Computed values

rhombohedral Ge1 Hf2 O6 Zn1 [R3, No. 146] / MACE-MPA-0 (machine-learned potential) / formation energy: -2.64 eV atom⁻¹
monoclinic ordered Sn0.75Si0.25S2 [C2, No. 5] / GGA-PBEsol / formation energy: -0.37 eV atom⁻¹
orthorhombic Br1 P1 Pb1 Zr1 [Pmn21, No. 31], nanosheet, 1-layer-thick film / optB88-vdW (remark: doubtful: it includes the strain energy of another functional's geometry) / formation energy: -0.75 eV atom⁻¹
smithsonite (ZnCO3) / GGA-PBE / formation energy: -1.54 eV atom⁻¹; vs lab value: formation enthalpy = -192.9 kcal/mol, or -1.673 eV/atom (298 K)
tetragonal ordered Hg0.5Zn0.25Cd0.25Te [I-42m, No. 121] / GGA-PBE / formation energy: -0.33 eV atom⁻¹
monoclinic Mo1 Re1 S4 [C2/m, No. 12] / LDA / formation energy: -0.88 eV atom⁻¹
V2CSi [R-3m] / r²SCAN / formation energy: -0.48 eV atom⁻¹
monoclinic Cl2 Li5 N1 [P2/m, No. 10] / GGA-PBE / formation energy: -1.11 eV atom⁻¹
tetragonal Fe2 Ni3 Pt1 [P4/mmm, No. 123] / GGA-PBEsol / formation energy: -0.03 eV atom⁻¹
monoclinic ordered GeS0.25Se0.5Te0.25 [Pm, No. 6] / MS2 (remark: doubtful: it includes the strain energy of another functional's geometry) / formation energy: -0.15 eV atom⁻¹
Cl1 K1 / PET-OMat-S (machine-learned potential) / formation energy: -2.10 eV atom⁻¹; vs lab value: formation enthalpy = -435.9 kJ/mol (sylvite, 298 K)
FeAl [Pm-3m] / optB86b-vdW (remark: doubtful: it includes the strain energy of another functional's geometry) / formation energy: -0.36 eV atom⁻¹; vs lab value: formation enthalpy = -51.1 kJ/mol (298 K)
monoclinic ordered Bi2S1.5Te1.5 [C2/m, No. 12] / LDA (remark: doubtful: it includes the strain energy of another functional's geometry) / formation energy: -0.30 eV atom⁻¹
orthorhombic Ni2 Pd3 Pt1 Si3 [Amm2, No. 38] / r²SCAN (remark: doubtful: it includes the strain energy of another functional's geometry) / formation energy: -0.65 eV atom⁻¹
α-Si3N4 [P31c, No. 159] / rSCAN (remark: doubtful: it includes the strain energy of another functional's geometry) / formation energy: -1.34 eV atom⁻¹; vs lab value: formation enthalpy = -1.227 eV/atom (α)
Pb4SnS5 [Immm] / LDA / formation energy: -0.60 eV atom⁻¹